We ran rev-vdW-DF2 on rhombohedral ordered Ge0.75Si0.25O2 (R-3) (under biaxial strain of +1.2% in the (0001) plane) and found that its computed band-gap energy is 1.4 eV.